Simulation summary

| Compound | Space group | Case | Method | Remark | Surface formation energy [J m-2] |
|---|---|---|---|---|---|
| MgZn2S3 | Imm2 | (010) face, film thickness 11.6 Å | OFR2 | doubtful: it includes the strain energy of another functional's geometry | 0.54 |
| Sc2InS | R-3m | (11-20) surface, 7.1 Å film | DFT-r2SCAN | - | 1.18 |
| NaO | Cmce | (110) face, film thickness 6.4 Å | N12-SX | doubtful: it includes the strain energy of another functional's geometry | 0.59 |
| Ti5PdSb2 | I4/mcm | (100) face, film thickness 10.4 Å | DFT-HSE06 | doubtful: it includes the strain energy of another functional's geometry | 1.54 |
| GaNbO4 | Pnc2 | (010) surface, 9.3 Å film | DFT-r2SCAN | - | 1.56 |
| SrAuAs | P-6m2 | (11-20) surface, 11.0 Å film | MS-B86bl | doubtful: it includes the strain energy of another functional's geometry | 0.72 |
| FeAu4 | I4/mmm | (001) surface, 9.9 Å film | DFT-r2SCAN | - | 0.96 |
| La5Ag4Sn | P4/mmm | (101) face, film thickness 14.6 Å | r²SCAN+SOC | doubtful: it includes the strain energy of another functional's geometry | 0.94 |
| Tl2CdGeSe4 | I-42m | (001) face, film thickness 10.0 Å | PET-OMAD-S (machine-learned potential) | - | 0.69 |
| Zr3Au | P4/mmm | (110) face, film thickness 11.3 Å | DFT (LDA) | doubtful: it includes the strain energy of another functional's geometry | 1.85 |
| Mo2RhNi | I4/mmm | (100) surface, 7.5 Å film | DFT-r2SCAN | - | 2.76 |
| CoPt3Cu3 | R3m | (11-20) face, film thickness 6.6 Å | EAM (force field) | - | 2.14 |
| YRuSi | P4/nmm | (100) face, film thickness 6.2 Å | DFT-HSE06 | doubtful: it includes the strain energy of another functional's geometry | 1.86 |
| BaSn3 | P63/mmc | (0001) face, film thickness 5.4 Å | DFT-r2SCAN | - | 0.44 |
| SrScSn | P4/nmm | (100) face, film thickness 4.8 Å | r²SCAN+SOC | doubtful: it includes the strain energy of another functional's geometry | 0.81 |
| TiPd2Au4 | C2/m | (100) face, film thickness 13.5 Å | mBEEF | doubtful: it includes the strain energy of another functional's geometry | 1.30 |